Computed values

Q: What does r2SCAN give for orthorhombic Cr3ReFe2Al2 in Fmmm?
A: The enthalpy of formation is 0.13 eV atom⁻¹.

Task: estimate the HSEsol result for rhombohedral In2Ga2PAs3 in R3m (under 2 GPa).
Answer: calculated electronic band gap 0.63 eV

Task: estimate the PBEsol result for monoclinic NaMgCuSe2 in P2/c (remark: without LO-TO splitting).
Answer: highest phonon wavenumber at q = 0 (without LO–TO splitting) 336 cm-1

Q: What does SevenNet-0 (machine-learned potential) give for tetragonal Rh2PdSi2 in P4/mbm?
A: The Hill shear modulus is 34.59 GPa, the VRH Young's modulus is 98.29 GPa, the C11 is 249.6 GPa, the C12 is 209.0 GPa, the C13 is 172.1 GPa and the C33 is 256.9 GPa.

Task: estimate the rVV10 result for rhombohedral ScGeSbTe4 in R3m (+1.5% equibiaxial strain in (0001)) (remark: without LO-TO splitting).
Answer: highest phonon wavenumber at q = 0 (without LO–TO splitting) 215 cm-1

Q: What does PET-OMat-S (machine-learned potential) give for monoclinic WO3 in P21/c (-3% uniaxial strain along [100], other dimensions held) (remark: without LO-TO splitting)?
A: The highest phonon wavenumber at q = 0 (without LO–TO splitting) is 1007 cm-1.

Task: estimate the PBEsol result for Ba2NiGe in R3m (on the lattice of Ba2PdGe) (remark: doubtful).
Answer: phonon-limited basal-plane resistivity at 300 K 62.80 μΩ cm, phonon-limited electrical resistivity ρ_c at 300 K 357.6 μΩ cm, electron-phonon coupling parameter 0.220 and electronic MFP λ_e (T = 300 K) 6.692 nm

Task: estimate the MACE-MPA-0 (machine-learned potential) result for tetragonal Co2PdPt5 in I4/mmm (+2.4% [001] uniaxial strain).
Answer: σ_uniaxial (tensile > 0) 4.320 GPa

Q: What does r2SCAN give for GdCuOSe in P4/nmm (+0.75% uniaxial strain along [100]) (remark: without LO-TO splitting)?
A: The highest phonon wavenumber at q = 0 (without LO–TO splitting) is 500 cm-1.

Task: estimate the GW (G0W0 from r2SCAN) result for tetragonal AgMg2GaTe4 in I-42m.
Answer: calculated minimum vertical band gap 2.487 eV

Task: estimate the OFR2 result for cubic ZnAg3 in Pm-3m.
Answer: N(E) within ~0.2 eV of E_F 0.269 states/eV per atom and Fermi velocity averaged over the Fermi surface 12.40 10⁵ m/s

Task: estimate the PBEsol result for tetragonal W2IrRu in I4/mmm (constrained to the W2IrCo lattice).
Answer: N(E) within ~0.2 eV of E_F 0.707 states/eV per atom and Fermi velocity averaged over the Fermi surface 6.679 10⁵ m/s

Task: estimate the Stillinger-Weber (force field) result for rhombohedral Cd5Se4Te in R3m (remark: without LO-TO splitting).
Answer: highest phonon wavenumber at q = 0 (without LO–TO splitting) 254 cm-1

Experimentally, Al0.40In0.60N (alloy, P63mc) has an optical gap of 2.3 eV (film, 298 K, apparent gap, high residual carrier concentration, optical transmittance).
Task: estimate the LDA result for tetragonal In3Al2N5 in I-4m2.
Answer: calculated electronic band gap 0.67 eV

Task: estimate the SevenNet-l3i5 (machine-learned potential) result for trigonal Mn6N in P-31m.
Answer: enthalpy of formation -0.10 eV atom⁻¹

Task: estimate the SevenNet-0 (machine-learned potential) result for BaSrZnMoO6 in F-43m.
Answer: polycrystalline longitudinal sound velocity 5.515 km/s, transverse sound velocity v_t of the polycrystalline aggregate 2.728 km/s and elastic Debye temperature θ_D 382.9 K